Q: What does optB86b-vdW on r2SCAN geometries give for Os migration by the vacancy mechanism in TiN (Fm-3m) (on N's site, paired with a vacancy of N) (remark: not checked against measurements)?
A: The solute-vacancy binding energy (positive if they attract) is 0.13 eV.

Q: What does DFT-r2SCAN give for yttrium diffusing by the vacancy mechanism in OsAl (Pm3̄m) (on Os's site, paired with a vacancy of Os) (remark: not checked against measurements)?
A: The solute-vacancy binding energy (positive if they attract) is 0.27 eV.

Q: What does DFT-r2SCAN give for V migration by the vacancy mechanism in Ti5Si3 (P63/mcm) (on Ti's site, paired with a vacancy of Ti) (remark: not checked against measurements)?
A: The solute-vacancy binding energy (positive if they attract) is 0.02 eV.

Q: What does optB86b-vdW on r2SCAN geometries give for iridium diffusing by the vacancy mechanism in Ti₂AlC (P6₃/mmc) (on Al's site, paired with a vacancy of Al) (remark: not checked against measurements)?
A: The solute-vacancy binding energy (positive if they attract) is 0.31 eV.